compound & case & theory & remark & segregation energy from the ninth to the third atomic layer (negative if favourable) [eV] & ΔE_seg, 9th → 5th atomic layer (< 0 if favourable) [eV] & ΔE(9→7) for segregation between atomic layers (negative if favourable) [eV] \\
\hline
clean GaAs(001)-c(4×4)β, strained by +3.0% in its plane & neutral Al atom on Ga's site, 1.35 nm² cell & RPBE//r2SCAN+rVV10 & r2SCAN+rVV10 missed its lab check & 0.06 & 0.00 & 0.01 \\